First-principles data

- PtTiSi (F$\bar{4}$3m), -1.6% biaxial strain in the (001) plane: revPBE theoretical minimum direct band gap 1.621 eV
- NbTaY$_{2}$O$_{8}$ (C2): HSE06 theoretical minimum direct band gap 5.490 eV
- InCuC$_{2}$O$_{6}$ (R$\bar{3}$), at 1.5 GPa: PBE+U theoretical minimum direct band gap 2.009 eV
- Ag$_{5}$PS$_{4}$Cl$_{2}$ (Amm2), -0.8% biaxial strain in the (010) plane: LDA theoretical minimum direct band gap 1.540 eV
- AlTaO$_{4}$ (aluminum tantalate) (Cmc2$_{1}$), +1.5% uniaxial strain along [001]: PBEsol0 theoretical minimum direct band gap 5.736 eV
- GeSe (germanium selenide), free-standing 2D crystal, +1.5% uniaxial strain along a shortest lattice vector: PBEsol theoretical minimum direct band gap 0.897 eV
- Mg3SSeTe (P3m1, no. 156), pressure: 1 GPa: HSE03 theoretical minimum direct band gap 2.095 eV
- InAlN2 (P3m1): GW (G0W0@PBE) theoretical minimum direct band gap 1.788 eV; vs measured: Al0.5In0.5N (alloy, wurtzite, P63mc): optical gap 2.56 eV (film, sputtered on sapphire, degenerate n-type 10^20-10^21 cm-3, Burstein-Moss shifted)
- Ga$_{4}$TeSe$_{3}$ (P3m1), +1% uniaxial strain along [0001]: GW (G0W0@PBE) theoretical minimum direct band gap 1.256 eV
- WSeTe, sheet: PBE theoretical minimum direct band gap 1.209 eV
- zinc-blende copper(I) chloride (F$\bar{4}$3m), +1.5% biaxial strain in the (110) plane: GW (G0W0@PBE) theoretical minimum direct band gap 1.270 eV; vs measured: unstrained CuCl (zincblende, F-43m): band gap 3.42 eV (4 K, exciton absorption series)
- TiPbO$_{2}$S (P4/mmm), at 2.5 GPa: HSE06 theoretical minimum direct band gap 0.702 eV
- SnS, sheet: HSE06 theoretical minimum direct band gap 1.939 eV
- Ge2TeSe (Pmc21), -3.6% uniaxial strain along [100]: vdW-DF-C09 theoretical minimum direct band gap 0.674 eV
- PbSnSe$_{2}$ (P4/nmm): PBE0 (remark: doubtful: the step to a band edge, which was taken from another method's bands, may not hold here) theoretical minimum direct band gap 0.380 eV
- TiZrBa$_{2}$O$_{6}$ (Fm$\bar{3}$m): PBEsol theoretical minimum direct band gap 2.336 eV